{"formula": "BaAl2TiO6", "sg": "P4/mmm", "case": "on the lattice of SrAl2TiO6", "xc": "SCAN", "conduction-band effective mass [m_e]": 0.98}
{"formula": "Ag1 Bi1 I4", "sg": "Imma", "case": "shear strain of +4.5% between the [100] and [001] directions", "xc": "DFT-PBE", "remark": "doubtful", "conduction-band effective mass [m_e]": 0.41}
{"formula": "ordered Ga0.625Al0.375Se", "sg": "P3m1", "case": "(0001) in-plane biaxial strain of +1%", "xc": "PBE+D3", "remark": "doubtful", "conduction-band effective mass [m_e]": 0.46}
{"formula": "Ba1 Ca1 O6 Ti2", "sg": "P4/mmm", "case": "shear strain of +4.5% between the [110] and [001] directions", "xc": "DFT-PBEsol", "conduction-band effective mass [m_e]": 0.55}
{"formula": "Cd1 O3 Sn2", "sg": "C2/m", "case": "-2.4% [010] uniaxial strain", "xc": "DFT-PBEsol", "conduction-band effective mass [m_e]": 0.39}
{"formula": "ordered Sn0.5Ge0.5O", "sg": "Cmc21", "xc": "DFT (LDA)", "conduction-band effective mass [m_e]": 0.45}
{"formula": "Al2 Ga1 In1 N4", "sg": "P3m1", "case": "+1% [1-100] uniaxial strain", "xc": "PBEsol+D3", "conduction-band effective mass [m_e]": 0.20}
{"formula": "ottemannite Sn2S3", "sg": "Pnma", "case": "+1% biaxial strain in the (010) plane", "xc": "DFT-r2SCAN", "remark": "doubtful", "conduction-band effective mass [m_e]": 0.77}